Simulation summary

Compound, Symmetry, System, Theory, Remark, Result
Ga4SnSb2Te, I-42m, at 2 GPa, DFT-LDA, without LO-TO splitting, ω_max(Γ) 251 cm⁻¹
Pt2P3N, P21, -, MACE-MPA-0 (machine-learned potential), -, aggregate shear-wave velocity V_S 2.558 km/s; elastic Debye temperature θ_D 349.2 K
NbWGeC3, P3m1, -, r2SCAN+rVV10, -, calculated electronic band gap 0.00 eV
Hf2Ir, I4/mmm, -, r2SCAN+D3(BJ)+SOC, -, volume per atom 18.3 Å3/atom
TiMn2Ga, Fm-3m, -, r2SCAN meta-GGA, doubtful, crystal density 6.630 g/cm^3; average nearest-neighbour interatomic distance 2.645 Å; a-axis length 6.108 Å; mean distance d_avg of the 8 nearest atoms from the Ti site 2.645 Å
B2PSb, R3m, +1% uniaxial strain along [0001], r2SCAN meta-GGA, -, volume per atom 15.0 Å3/atom
Hg6S5Se, P31m, -, HSE06 hybrid DFT, -, calculated E_g (direct) 0.374 eV
Sc2ZnAl3, Pmm2, -, HSE06 hybrid DFT, doubtful: it includes the strain energy of another functional's geometry, formation energy per atom -0.50 eV per atom
Cd3Zn5O8, P3m1, -, DFT (PBEsol), -, lowest optical phonon frequency at Γ (imaginary shown as negative) 23.69 cm⁻¹; directionally averaged lattice thermal conductivity κ_L at room temperature 8.677 W/mK; lattice thermal conductivity perpendicular to the c axis at room temperature 10.87 W/mK; lattice thermal conductivity in the c direction at room temperature 4.286 W/mK; orientation-averaged phonon thermal conductivity at room temperature for isotopically pure material 9.082 W/mK
strontium hexafluorotitanate, Fm-3m, -, HSE12, -, calculated electronic band gap 7.82 eV
CsRb2MgCl5, Immm, -, r2SCAN meta-GGA, without LO-TO splitting, ω_max(Γ) 281 cm⁻¹
Sc2PdAuAg2, Amm2, -, LAK, doubtful: it includes the strain energy of another functional's geometry, ΔH_mix relative to ScAuAg (I4mm) and ScPdAg (I4mm) -3.681 meV atom⁻¹
MgCdHg2Se4, Pm, -, DFT (PBEsol), -, volume per atom 28.0 Å3/atom
InAlSe2, Cc, -, DFT (PBEsol), doubtful, mean electronic dielectric constant ε_∞ 10.97; long-wavelength index of refraction (isotropic average) 3.312
Nb4CN3, Fmm2, -, r2SCAN meta-GGA, -, volume per atom 11.0 Å3/atom
MgTiIrGa, F-43m, -, BLYP, -, double refraction (n_e − n_o) 0.000
Zr3N, P6322, -, PET-OMat-S (machine-learned potential), -, highest phonon frequency at q = 0 for the cell used in the calculation 498.1 cm⁻¹
silicon carbide, C2/m, -3.6% uniaxial strain along [100], DFT-LDA, -, lowest optical phonon frequency at Γ (imaginary shown as negative) 210.5 cm⁻¹
Ca6PtAg, Amm2, -, r2SCAN+D3(BJ), -, formation energy per atom -0.39 eV per atom
TiNb3C2, P3m1, -, mBEEF, -, volume per atom 13.6 Å3/atom
YRu2P2, I4/mmm, -, r2SCAN meta-GGA, -, volume per atom 15.6 Å3/atom
YPtNi, Imma, -, MACE-MPA-0 (machine-learned potential), -, volume per atom 17.3 Å3/atom
Sr4MgAg, P4/mmm, -, r2SCAN+SOC, -, volume per atom 40.4 Å3/atom
OsPdBi, F-43m, -, DFT (PBEsol), -, formation energy per atom 0.83 eV per atom